BiSb3V4O16 (space group P2) / HSE06 / average distance from Sb to its 8 nearest neighbors 2.498 Å